Compound  Case  Method  Remark  Result
gas-phase ligand exchange NbCp(CO)4 + Al(CH3)3 → Nb(CH3)(CO)4 + Al(CH3)2Cp  -  PW6B95-D3(BJ)//ωB97X-D3(BJ)  not checked against measurements  enthalpy of reaction at 298 K 241.6 kJ mol⁻¹
gas-phase ligand exchange Hf(N(CH3)2)3Cp + AlCl3 → Hf(N(CH3)2)2CpCl + Al(N(CH3)2)Cl2  -  PBE0-D3(BJ)//ωB97X-D3(BJ)  not checked against measurements  enthalpy of reaction at 298 K -65.1 kJ mol⁻¹
the gas-phase ligand exchange Ru(CH2CHCH2)2(cod) + Si2H6 → RuH(CH2CHCH2)(cod) + CH2CHCH2SiH2SiH3  cod: 1,5-cyclooctadiene  PW6B95-D3(BJ)//ωB97X-D3(BJ)  not checked against measurements  enthalpy of reaction at 298 K 75.8 kJ mol⁻¹
protonolysis reaction BF(CH3)2(g) + HF(g) → BF2CH3(g) + CH4(g)  -  PW6B95-D3(BJ)//ωB97X-D3(BJ)  -  enthalpy of reaction at 298 K -155.7 kJ mol⁻¹
O + SiCl(CH3)3 → OH + SiCl(CH2)(CH3)2 (abstraction, gas phase)  -  r²SCAN-D4//ωB97X-D3(BJ)  -  enthalpy of reaction at 298 K -27.2 kJ mol⁻¹
protonolysis reaction WCl3I3(g) + HI(g) → WCl2I4(g) + HCl(g)  -  ωB97M-V//ωB97X-D3(BJ)  this method missed its lab check on transition metals' reaction enthalpies  enthalpy of reaction at 298 K 7.3 kJ mol⁻¹; ΔG_r at 1 bar and 100 °C 7.2 kJ mol⁻¹; ΔG_r at 1 bar and 200 °C 7.3 kJ mol⁻¹; ΔG_r at 1 bar and 300 °C 7.5 kJ mol⁻¹; ΔG_r at 1 bar and 400 °C 7.7 kJ mol⁻¹
the gas-phase protolysis RhH(CO)4 + CH3CH2OH → Rh(CH3CH2O)(CO)4 + H2  -  r²SCAN-D4//ωB97X-D3(BJ)  the same calculation in ωB97M-V missed its lab check on transition metals' reaction enthalpies  enthalpy of reaction at 298 K 89.9 kJ mol⁻¹
bimolecular gas-phase exchange GeH3CH2CH3 + Zn(C2H5)2 → GeH2(CH2CH3)2 + ZnH(C2H5)  -  PBE0-D3(BJ)//ωB97X-D3(BJ)  not checked against measurements  enthalpy of reaction at 298 K -12.7 kJ mol⁻¹
gas-phase protolysis MoHCp(CO)3 + HI → MoCpI(CO)3 + H2  -  ωB97M-V//ωB97X-D3(BJ)  this method missed its lab check on transition metals' reaction enthalpies  enthalpy of reaction at 298 K -62.7 kJ mol⁻¹; ΔG_r at 1 bar and 100 °C -50.1 kJ mol⁻¹; ΔG_r at 1 bar and 200 °C -46.8 kJ mol⁻¹; ΔG_r at 1 bar and 300 °C -43.6 kJ mol⁻¹; ΔG_r at 1 bar and 400 °C -40.5 kJ mol⁻¹
the gas-phase ligand exchange PtH(CH3)(cod) + AlH3 → PtH2(cod) + AlH2(CH3)  cod: 1,5-cyclooctadiene  PBE0-D3(BJ)//ωB97X-D3(BJ)  not checked against measurements  enthalpy of reaction at 298 K -45.1 kJ mol⁻¹
protonolysis reaction TaClI4(g) + HCl(g) → TaCl2I3(g) + HI(g)  -  CCSD(T)//ωB97X-D3(BJ)  the same calculation in ωB97M-V missed its lab check on transition metals' reaction enthalpies  enthalpy of reaction at 298 K -11.0 kJ mol⁻¹
gas-phase reaction of Zr(N(CH3)2)4 with Si2H6 to form Zr(N(CH3)2)3(SiH3) and SiH3N(CH3)2  -  PBE0-D3(BJ)//ωB97X-D3(BJ)  not checked against measurements  enthalpy of reaction at 298 K 32.9 kJ mol⁻¹
gas-phase reaction cyclo[CH2CH2CHCHCHCHCHCH] → cyclo[CCCH2CH2CHCHCHCH] + H2  -  PBE0-D3(BJ)  not checked against measurements  reaction enthalpy at 298 K 152.0 kJ mol⁻¹; entropy change on reaction at a temperature of 298 K and a pressure of 1 bar 129 J/(mol K)
bimolecular gas-phase exchange RhHF5 + SiH4 → RhH2F4 + SiH3F  -  PW6B95-D3(BJ)//ωB97X-D3(BJ)  not checked against measurements; a species has a lower, rearranged form; a species is a high-lying quartet, not what would really form  enthalpy of reaction at 298 K -190.3 kJ mol⁻¹
the gas-phase abstraction Al(CH3CH(CH3)O)(CH3)2 + NH2 → Al(CH3CH(CH3)O)(CH2)(CH3) + NH3  -  CCSD(T)//ωB97X-D3(BJ)  -  enthalpy of reaction at 298 K -34.8 kJ mol⁻¹
bimolecular gas-phase exchange MoCl4 + Al(C2H5)3 → Mo(C2H5)Cl3 + Al(C2H5)2Cl  -  ωB97M-V//ωB97X-D3(BJ)  not checked against measurements  enthalpy of reaction at 298 K -82.6 kJ mol⁻¹; ΔG_r at 1 bar and 100 °C -89.8 kJ mol⁻¹; ΔG_r at 1 bar and 200 °C -92.0 kJ mol⁻¹; ΔG_r at 1 bar and 300 °C -94.2 kJ mol⁻¹; ΔG_r at 1 bar and 400 °C -96.6 kJ mol⁻¹